At the revPBE level, the (10-10) face of WCu$_5$ (space group No. 182) (11.7 Å thick film) shows an electron work function of 3.85 eV.